Relaxed structures from a DFT study of Mn on Al's site at the Al core of the perfect 60° dislocation in AlAs (F-43m)

They can include metastable forms and reference structures, such as a clean host or a free molecule. Learned potentials proposed many of the starting structures, and made any amorphous part.

The defect in the dipole's cell (Al287As288Mn, charge -1, net moment 5 μB), relaxed in r2SCAN:
576
Lattice="18.933 -19.7561 -0.9002 22.6942 19.7561 0.4501 0 0 16.0645" pbc="T T T"
As 23.03 -3.705 -0.025
Al 18.336 -2.872 -0.032
Al 25.341 -2.859 -0.018
As 20.885 -6.991 0.146
Al 23.195 -6.168 0.116
As 16.094 -3.745 0.068
As 30.33 -3.462 0.132
As 20.656 -16.874 0.219
Al 23.031 -16.039 0.212
As 23.2 -13.57 0.234
Al 25.561 -12.776 0.24
As 25.618 -10.284 0.212
Al 20.939 -9.455 0.215
Al 27.961 -9.447 0.242
As 27.966 -6.931 0.171
Al 16.268 -6.189 0.222
Al 30.303 -6.012 0.228
Al 16.111 -16.052 0.295
As 16.278 -13.596 0.344
Al 18.584 -12.749 0.274
As 18.632 -10.29 0.27
Al 14.067 -9.489 0.399
As 14.01 -7.06 0.403
Al 11.625 -3.007 0.431
As 11.119 -0.627 0.356
As 11.781 -10.307 0.527
Al 32.822 -2.759 0.467
Al 9.461 -6.374 0.634
As 40.471 -0.441 0.608
As 7.14 -7.056 0.742
Al 35.826 0.486 0.725
As 9.45 -3.989 0.762
As 36.483 2.875 0.825
Al 5.16 -2.842 0.896
As 33.301 -0.317 0.889
Al 34.481 7.034 0.924
Al 32.154 3.919 0.986
As 32.17 6.329 1.027
As 5.735 -0.426 1.089
Al 8.178 0.34 1.086
Al 1.21 0.446 1.055
Mn 30.711 0.607 1.079
As 8.851 2.757 1.134
As 29.949 2.998 1.063
Al 29.844 10.287 1.12
Al 11.359 3.46 1.244
As 11.331 6.008 1.225
Al 27.583 7.091 1.186
As 13.675 9.45 1.234
As 27.541 9.514 1.211
Al 25.493 3.726 1.346
As 25.334 6.179 1.293
Al 13.665 6.93 1.291
As 20.684 9.447 1.329
Al 16.023 10.272 1.304
Al 22.993 10.288 1.303
As 23.046 12.749 1.337
As 16.091 12.758 1.307
Al 25.352 13.61 1.297
As 16.256 2.843 1.418
As 23.237 2.859 1.446
Al 18.569 3.684 1.446
As 18.416 6.152 1.361
Al 20.728 6.982 1.354
Al 18.449 13.566 1.352
As 18.652 16.031 1.412
As 25.531 16.065 1.381
Al 21.026 16.88 1.422
As 14.419 -0.525 1.522
Al 16.665 0.391 1.621
As 21.371 -0.437 1.699
As 28.454 -0.328 1.659
Al 23.641 0.418 1.683
As 19.524 -3.712 1.998
As 26.624 -3.659 2.027
Al 21.807 -2.875 1.954
As 24.404 -6.979 2.138
Al 19.708 -6.167 2.147
Al 14.919 -2.913 2.057
Al 28.951 -2.724 2.056
Al 19.543 -16.035 2.235
Al 22.05 -12.742 2.243
As 22.106 -10.274 2.224
Al 24.437 -9.456 2.211
As 17.426 -7.011 2.229
Al 26.731 -6.133 2.159
As 17.213 -16.902 2.278
As 19.722 -13.574 2.272
As 29.125 -10.327 2.267
Al 17.489 -9.462 2.283
As 31.484 -6.896 2.265
Al 15.178 -12.746 2.367
As 15.202 -10.305 2.393
Al 12.863 -6.263 2.428
Al 33.866 -6.141 2.406
As 12.74 -3.844 2.42
As 34.033 -3.662 2.444
Al 36.464 -2.87 2.524
Al 10.628 -9.534 2.555
As 10.604 -7.13 2.617
As 37.03 -0.445 2.616
Al 39.398 0.424 2.615
Al 6.051 -6.214 2.773
Al 8.444 -3.103 2.807
As 6.13 -3.779 2.882
Al 35.468 3.773 2.864
As 35.578 6.204 2.917
As 33.178 3.047 2.99
Al 31.02 7.105 3.046
As 9.01 -0.73 3.111
As 2.283 -0.407 3.064
Al 4.666 0.442 3.095
As 5.236 2.872 3.118
Al 7.672 3.628 3.139
Al 28.831 3.851 3.086
As 28.742 6.281 3.148
As 30.995 9.516 3.105
Al 32.368 0.724 3.2
As 7.786 6.12 3.155
Al 10.161 6.902 3.216
Al 12.511 10.331 3.225
Al 26.415 10.318 3.236
As 12.665 2.731 3.283
As 26.641 2.883 3.343
As 14.888 6.128 3.319
Al 24.186 7.003 3.306
As 17.196 9.444 3.321
As 24.13 9.458 3.302
Al 19.526 10.27 3.338
As 26.44 12.757 3.291
Al 13.132 0.265 3.43
Al 14.996 3.641 3.389
Al 22.067 3.699 3.441
As 21.898 6.158 3.364
Al 17.221 6.965 3.358
As 19.591 12.739 3.36
Al 21.921 13.58 3.355
As 22.124 16.041 3.424
Al 24.462 16.917 3.403
As 19.78 2.86 3.474
Al 27.153 0.462 3.593
As 17.894 -0.438 3.673
As 24.885 -0.423 3.699
Al 20.169 0.412 3.671
As 23.033 -3.701 3.99
Al 18.337 -2.87 3.984
Al 25.344 -2.856 3.987
Al 23.198 -6.164 4.131
As 16.095 -3.742 4.085
As 30.38 -3.421 4.131
As 20.657 -16.873 4.236
Al 23.032 -16.038 4.229
As 25.623 -10.279 4.228
Al 20.942 -9.451 4.231
As 20.888 -6.988 4.162
As 27.981 -6.918 4.186
Al 16.27 -6.186 4.237
Al 30.32 -5.978 4.243
Al 16.131 -16.049 4.302
As 23.202 -13.568 4.25
Al 25.563 -12.772 4.257
Al 18.592 -12.746 4.288
As 18.636 -10.287 4.286
Al 27.967 -9.438 4.258
As 16.29 -13.594 4.357
Al 14.07 -9.482 4.415
As 14.012 -7.055 4.419
Al 11.623 -3.007 4.447
As 11.117 -0.627 4.373
As 11.784 -10.292 4.544
Al 32.934 -2.771 4.462
As 40.456 -0.432 4.633
Al 9.46 -6.375 4.65
Al 36.075 0.418 4.677
As 7.139 -7.06 4.759
As 9.449 -3.99 4.778
As 33.79 -0.445 4.762
As 36.53 2.854 4.825
Al 5.159 -2.842 4.914
Al 34.482 7.053 4.939
Al 32.148 3.987 5.001
As 32.164 6.384 5.046
As 5.734 -0.426 5.107
Al 8.177 0.34 5.103
Al 1.202 0.448 5.077
As 29.894 3.173 5.123
Al 29.844 10.282 5.135
Al 30.452 0.814 5.248
As 8.851 2.758 5.151
As 11.332 6.009 5.241
Al 27.6 7.061 5.181
As 27.546 9.491 5.22
Al 11.359 3.461 5.261
Al 25.492 3.725 5.343
As 25.34 6.177 5.305
Al 13.665 6.932 5.307
As 20.685 9.447 5.346
As 13.675 9.452 5.251
Al 16.022 10.276 5.321
Al 22.993 10.288 5.318
As 16.086 12.763 5.326
Al 25.351 13.611 5.314
As 16.257 2.843 5.434
As 18.418 6.152 5.377
Al 20.73 6.982 5.369
As 23.045 12.749 5.354
Al 18.444 13.571 5.371
As 18.646 16.039 5.434
As 25.529 16.066 5.398
Al 21.022 16.887 5.441
As 14.419 -0.524 5.538
As 23.24 2.856 5.457
Al 18.571 3.684 5.46
Al 16.666 0.391 5.636
As 21.391 -0.433 5.709
As 28.351 -0.341 5.655
Al 23.67 0.417 5.674
As 19.527 -3.709 6.014
As 26.638 -3.647 6.035
Al 21.809 -2.873 5.967
Al 14.919 -2.911 6.073
Al 28.979 -2.728 6.051
As 22.11 -10.27 6.24
Al 24.44 -9.451 6.226
As 17.428 -7.009 6.245
As 24.41 -6.973 6.152
Al 19.71 -6.165 6.162
Al 26.739 -6.125 6.17
As 17.219 -16.901 6.297
Al 19.547 -16.034 6.255
As 19.725 -13.573 6.289
Al 22.053 -12.739 6.259
As 29.125 -10.326 6.283
Al 17.491 -9.46 6.299
As 31.483 -6.893 6.28
Al 15.184 -12.744 6.378
As 15.205 -10.303 6.407
Al 12.864 -6.261 6.444
Al 33.865 -6.145 6.437
As 12.74 -3.843 6.436
As 34.034 -3.672 6.495
Al 10.629 -9.53 6.573
As 10.604 -7.127 6.634
Al 36.463 -2.864 6.551
Al 32.605 0.646 6.646
As 37.062 -0.449 6.706
Al 39.413 0.421 6.676
Al 6.05 -6.215 6.789
Al 8.443 -3.104 6.824
Al 35.485 3.77 6.843
As 6.129 -3.78 6.898
As 33.203 3.03 6.945
As 35.587 6.203 6.919
As 9.008 -0.73 7.128
As 2.278 -0.405 7.084
Al 4.663 0.443 7.112
As 5.235 2.873 7.135
Al 28.779 3.905 7.141
Al 31.021 7.117 7.075
As 30.995 9.526 7.13
Al 7.672 3.628 7.156
As 7.786 6.121 7.171
As 28.733 6.32 7.197
Al 10.161 6.903 7.232
Al 12.51 10.334 7.24
Al 26.418 10.309 7.245
As 12.666 2.732 7.299
As 14.888 6.128 7.335
Al 24.189 7.001 7.319
As 17.195 9.446 7.338
As 24.131 9.456 7.317
As 26.441 12.751 7.304
Al 13.132 0.266 7.446
As 26.611 2.907 7.375
Al 14.997 3.641 7.405
As 21.901 6.157 7.378
Al 17.221 6.966 7.374
Al 19.526 10.272 7.354
As 19.589 12.741 7.377
Al 21.92 13.582 7.371
As 22.121 16.044 7.442
Al 24.46 16.919 7.42
As 19.782 2.859 7.488
Al 22.069 3.698 7.453
Al 27.125 0.502 7.615
As 17.899 -0.438 7.686
As 24.879 -0.422 7.723
Al 20.175 0.412 7.68
As 23.037 -3.7 8.004
Al 18.337 -2.871 7.999
Al 25.349 -2.857 7.996
Al 23.2 -6.164 8.145
As 16.095 -3.743 8.1
Al 23.032 -16.038 8.247
As 25.622 -10.279 8.243
Al 20.942 -9.452 8.246
As 20.89 -6.988 8.178
As 27.976 -6.921 8.201
As 30.356 -3.426 8.151
As 20.659 -16.873 8.256
Al 16.121 -16.055 8.312
As 23.202 -13.568 8.267
Al 25.563 -12.773 8.273
Al 18.589 -12.748 8.303
As 18.636 -10.288 8.301
Al 27.965 -9.44 8.274
Al 16.269 -6.187 8.253
Al 30.312 -5.985 8.257
As 16.286 -13.597 8.371
Al 14.068 -9.487 8.429
As 14.011 -7.059 8.434
As 11.117 -0.626 8.389
Al 11.624 -3.006 8.463
Al 32.883 -2.747 8.477
As 11.782 -10.304 8.557
Al 9.46 -6.373 8.667
As 40.474 -0.438 8.678
As 33.511 -0.337 8.709
Al 35.917 0.436 8.679
As 7.14 -7.056 8.777
As 9.45 -3.989 8.794
As 36.509 2.852 8.828
Al 5.157 -2.842 8.93
Al 34.484 7.038 8.944
Al 32.187 3.928 8.983
As 32.171 6.336 9.05
As 5.729 -0.425 9.125
Al 8.174 0.34 9.12
Al 1.211 0.448 9.107
As 29.916 3.142 9.129
As 8.849 2.758 9.167
Al 27.585 7.086 9.217
As 27.541 9.51 9.246
Al 29.843 10.288 9.157
Al 11.358 3.461 9.277
As 11.331 6.009 9.258
As 25.334 6.183 9.329
Al 13.665 6.932 9.323
As 13.675 9.452 9.267
Al 16.023 10.273 9.341
Al 22.994 10.288 9.333
Al 25.351 13.61 9.327
As 16.259 2.843 9.449
Al 25.473 3.734 9.383
As 18.418 6.152 9.393
Al 20.731 6.982 9.384
As 20.685 9.448 9.362
As 23.044 12.75 9.37
As 16.089 12.758 9.35
Al 18.446 13.569 9.392
As 25.527 16.066 9.414
As 23.228 2.856 9.48
Al 18.573 3.684 9.476
As 18.647 16.034 9.459
Al 21.022 16.884 9.463
As 14.421 -0.524 9.552
Al 16.669 0.391 9.65
As 21.382 -0.437 9.725
As 28.268 -0.372 9.713
Al 23.655 0.418 9.693
As 19.526 -3.71 10.029
Al 21.809 -2.875 9.982
Al 30.239 0.93 10.004
As 26.627 -3.655 10.054
Al 14.919 -2.912 10.089
Al 28.971 -2.761 10.091
Al 24.438 -9.455 10.242
As 24.405 -6.977 10.169
Al 19.709 -6.166 10.178
Al 26.733 -6.134 10.186
As 17.204 -16.904 10.31
Al 19.537 -16.036 10.269
As 19.72 -13.575 10.305
Al 22.049 -12.742 10.275
As 22.107 -10.273 10.256
As 29.124 -10.326 10.299
Al 17.491 -9.46 10.314
As 17.427 -7.01 10.261
As 31.481 -6.891 10.295
Al 15.186 -12.742 10.393
As 15.205 -10.302 10.423
Al 33.86 -6.131 10.447
Al 12.864 -6.263 10.459
As 12.74 -3.844 10.451
As 34.018 -3.647 10.499
Al 10.631 -9.534 10.586
As 10.604 -7.13 10.649
Al 36.449 -2.864 10.567
As 36.97 -0.432 10.695
Al 39.358 0.424 10.678
Al 6.051 -6.213 10.807
Al 8.444 -3.103 10.839
Al 32.616 0.696 10.785
As 6.131 -3.779 10.914
Al 35.51 3.78 10.856
As 35.588 6.209 10.936
As 33.223 3.057 10.977
As 9.011 -0.73 11.142
As 2.278 -0.407 11.113
Al 4.663 0.442 11.134
Al 31.034 7.099 11.08
As 30.999 9.511 11.141
As 5.234 2.873 11.154
Al 7.671 3.628 11.173
Al 28.787 3.91 11.162
As 7.785 6.121 11.188
As 28.738 6.321 11.213
Al 10.161 6.902 11.248
As 12.667 2.731 11.315
Al 24.183 7.003 11.343
As 24.129 9.457 11.335
Al 12.51 10.333 11.256
Al 26.412 10.321 11.267
As 26.44 12.759 11.321
As 26.617 2.906 11.399
Al 14.997 3.641 11.42
As 14.889 6.128 11.35
As 21.897 6.157 11.396
Al 17.221 6.966 11.391
As 17.196 9.445 11.357
Al 19.527 10.271 11.372
As 19.59 12.741 11.398
Al 21.921 13.581 11.39
Al 24.459 16.917 11.438
Al 13.134 0.265 11.461
As 19.78 2.858 11.507
Al 22.065 3.698 11.48
As 22.12 16.042 11.464
As 17.896 -0.439 11.702
Al 20.171 0.411 11.699
Al 27.064 0.491 11.686
As 24.835 -0.434 11.756
As 23.029 -3.706 12.022
Al 18.337 -2.872 12.015
Al 25.34 -2.865 12.02
As 16.095 -3.744 12.116
As 20.886 -6.991 12.194
As 27.97 -6.926 12.218
Al 23.196 -6.169 12.163
As 30.346 -3.439 12.18
As 20.645 -16.875 12.273
Al 16.122 -16.054 12.332
Al 23.025 -16.04 12.263
As 23.197 -13.57 12.283
Al 25.56 -12.776 12.289
Al 18.587 -12.749 12.32
As 18.634 -10.29 12.318
As 25.619 -10.283 12.26
Al 20.94 -9.454 12.263
Al 27.963 -9.445 12.291
Al 16.269 -6.188 12.269
Al 30.307 -6 12.276
As 16.284 -13.597 12.388
Al 14.069 -9.487 12.445
As 11.119 -0.627 12.403
As 14.011 -7.058 12.45
Al 11.624 -3.008 12.479
Al 32.867 -2.776 12.503
As 11.782 -10.302 12.574
Al 9.461 -6.376 12.683
As 40.418 -0.428 12.692
Al 35.909 0.438 12.723
As 7.141 -7.061 12.791
As 9.45 -3.991 12.81
As 33.501 -0.366 12.782
Al 5.161 -2.841 12.945
As 36.511 2.852 12.85
Al 32.191 3.938 13.016
Al 34.485 7.041 12.963
As 5.741 -0.427 13.139
Al 8.182 0.34 13.135
Al 1.18 0.448 13.121
As 32.171 6.341 13.073
As 8.853 2.758 13.183
As 29.929 3.133 13.151
Al 27.582 7.088 13.234
Al 29.847 10.28 13.17
Al 11.36 3.461 13.292
As 11.332 6.009 13.273
As 25.334 6.18 13.347
Al 13.666 6.931 13.338
As 13.675 9.452 13.281
As 27.541 9.511 13.259
Al 25.352 13.611 13.345
Al 25.489 3.729 13.422
As 18.417 6.15 13.409
Al 20.728 6.98 13.402
As 20.685 9.445 13.377
Al 16.021 10.281 13.356
Al 22.993 10.287 13.351
As 23.047 12.747 13.385
As 16.083 12.772 13.364
Al 18.442 13.577 13.408
As 25.533 16.065 13.429
As 16.256 2.842 13.465
As 23.235 2.859 13.501
Al 18.569 3.682 13.494
As 18.633 16.046 13.479
Al 21.011 16.887 13.48
As 14.42 -0.525 13.569
As 21.372 -0.437 13.748
As 28.269 -0.37 13.742
Al 16.667 0.39 13.667
Al 23.641 0.421 13.732
As 19.524 -3.712 14.046
Al 21.806 -2.876 14.003
As 26.621 -3.655 14.074
Al 14.919 -2.913 14.105
Al 28.963 -2.762 14.12
As 24.403 -6.979 14.186
Al 19.708 -6.167 14.195
Al 26.731 -6.135 14.205
Al 30.174 0.986 14.207
As 17.19 -16.903 14.336
Al 19.529 -16.038 14.289
As 19.716 -13.577 14.323
Al 22.046 -12.744 14.292
As 22.105 -10.275 14.273
As 29.123 -10.329 14.315
Al 17.49 -9.46 14.331
Al 24.436 -9.457 14.259
As 17.426 -7.01 14.277
As 31.48 -6.9 14.312
Al 15.186 -12.741 14.41
As 15.204 -10.301 14.44
Al 12.864 -6.263 14.476
Al 33.855 -6.13 14.47
As 12.741 -3.844 14.468
As 34 -3.641 14.535
Al 10.632 -9.534 14.605
Al 36.433 -2.861 14.594
As 10.605 -7.13 14.666
Al 39.326 0.427 14.714
Al 6.051 -6.214 14.821
As 36.907 -0.42 14.762
Al 32.639 0.71 14.843
As 6.131 -3.78 14.929
Al 8.445 -3.103 14.855
Al 35.516 3.789 14.876
As 33.23 3.066 15.007
As 35.587 6.215 14.954
As 2.286 -0.41 15.109
Al 4.668 0.442 15.141
Al 31.034 7.104 15.107
As 9.012 -0.73 15.159
As 5.235 2.872 15.166
Al 7.672 3.627 15.187
Al 28.826 3.93 15.213
As 7.785 6.12 15.203
As 28.736 6.337 15.225
As 31.001 9.515 15.158
As 12.666 2.731 15.331
Al 10.161 6.9 15.263
Al 12.51 10.328 15.271
Al 26.412 10.32 15.282
As 26.44 12.758 15.337
As 26.654 2.888 15.416
Al 14.996 3.64 15.437
As 14.888 6.127 15.367
As 21.897 6.157 15.413
Al 17.22 6.965 15.406
Al 24.183 7.005 15.36
As 17.196 9.444 15.367
As 24.129 9.458 15.351
Al 19.527 10.268 15.385
As 19.593 12.737 15.406
Al 21.923 13.578 15.402
Al 13.134 0.265 15.478
As 19.778 2.859 15.523
Al 22.063 3.698 15.496
As 22.126 16.038 15.469
Al 24.464 16.915 15.45
As 17.891 -0.44 15.72
Al 20.165 0.411 15.72
As 24.838 -0.429 15.777
Al 27.093 0.449 15.761
